Calculated properties

Ho2 Pd3 Sb2 (P-4m2, No. 115) by r2SCAN meta-GGA (remark: 4f moments left out) -> magnetic moment per atom 0.00 μB per atom
Cr3Si-type Nb3Os by r2SCAN meta-GGA -> B_0 237 GPa
Ba1 N2 O1 W1 (P3m1, No. 156) by HSE06 hybrid DFT -> calculated band gap 0.61 eV
Co1 F6 Na3 (P21/c, No. 14) by r2SCAN meta-GGA -> bipolar splitting 0.00 eV
Ba1 Ni1 S2 Se1 Ti1 (Cmcm, No. 63), without spin polarization by r2SCAN meta-GGA -> formation energy from the elements -1.50 eV per atom
Cs2Ge2O5 (I213) by r2SCAN+U -> crystallographic density D_x 4.40 g/cm3
Ca1 O6 Si2 Sr1 (Fm-3m, No. 225), without spin polarization by r2SCAN meta-GGA -> B_0 236 GPa
dolomite-type BaSn(BO3)2 by HSE06 hybrid DFT -> calculated direct band gap 6.07 eV
B2 Co3 V1 (P6/mmm, No. 191) by GGA-PBE -> mean atomic volume 9.5 Å^3/atom
Ce1 Re1 Si1 (P4/nmm, No. 129) by GGA-PBE -> formation energy from the elements -0.41 eV per atom
TlAgCdSe2 (Pmc21) by r2SCAN+rVV10 -> B_0 36 GPa
Cu1 S2 Ta1 (R3m, No. 160) by r2SCAN meta-GGA -> mean atomic volume 16.3 Å^3/atom
As2 Li2 Sr1 (I4/mmm, No. 139) by HSE06 hybrid DFT -> calculated direct band gap 0.96 eV
Cd1 Hg1 O2 (Cm, No. 8) by HSE06 hybrid DFT -> calculated direct band gap 1.74 eV, crystallographic density D_x 9.12 g/cm3
CoB2O4 (Pc) by r2SCAN+U -> calculated direct band gap 3.88 eV
Al2 N5 Ta1 Zn2 (Cmc21, No. 36) by HSE06 hybrid DFT -> calculated direct band gap 3.60 eV
Ba2 P2 Pd1 (Immm, No. 71) by r2SCAN meta-GGA -> magnetic moment per atom 0.00 μB per atom
TlAl2AsO6 (C2/m) by r2SCAN+rVV10 -> mean atomic volume 13.7 Å^3/atom
Cr2 O6 V1 (Cmcm, No. 63) by r2SCAN+U (remark: the magnetic order is undecided) -> magnetic moment per atom 0.00 μB per atom
F6 Ni1 Pd1 Rb2 (R-3m, No. 166) by r2SCAN+U -> crystallographic density D_x 5.11 g/cm3, signed distance to the hull of all other phases (positive above) 1 meV per atom
Ca1 Mn2 O6 Ti1 (R3, No. 146) by GGA-PBE -> mean atomic volume 11.1 Å^3/atom
Ag1 Cl6 Cs2 Mo1 (R3, No. 146) by r2SCAN+U+rVV10 (remark: the magnetic order is undecided) -> magnetic moment per atom 0.10 μB per atom
BaLuAuSe3 (Cmcm) by r2SCAN+rVV10 -> formation energy from the elements -1.69 eV per atom
Ca2 Li2 O10 Ta3 (I4/mmm, No. 139) by r2SCAN meta-GGA -> occupied O p-band center -6.53 eV